First-principles data

At the HSE06 level, Zn replacing Ga in zinc blende GaAs (F-43m) (net charge -1 e) shows a nearest-neighbor Zn–As distance (4 As atoms) of 2.45 angstrom and a longitudinal force constant Φ_L(Zn–As) for the 4 As atoms nearest to Zn of 4.9 eV/Å².